First-principles data

Ag2Te2S5 [Ima2]
functional: r2SCAN+rVV10
nearest neighbours (Te–S): 2.33 Å
nearest neighbours (Ag–S): 2.46 Å

Ca3B6O11(OH)2 [P-1]
functional: r2SCAN meta-GGA
formation energy: -2.7 eV/atom